DFT results

formula	system	method	remark	free energy of activation ΔG_act (25 °C, max. rise from reactants or any prior minimum) [kJ mol⁻¹]	log10 of the pseudo-first-order Eyring rate constant per bond in s⁻¹ at 25 °C and 1 mol/L etchant
aqueous cleavage of the As-O bond of As(OH)2-OAs(OH)2 (a cluster model of the native oxide of a III-V compound of As) by OH⁻	1 M etchant, 3 more waters treated explicitly, associative channel	ωB97M-V/C-PCM//B3LYP-D4	this method missed its lab check	69.0	0.7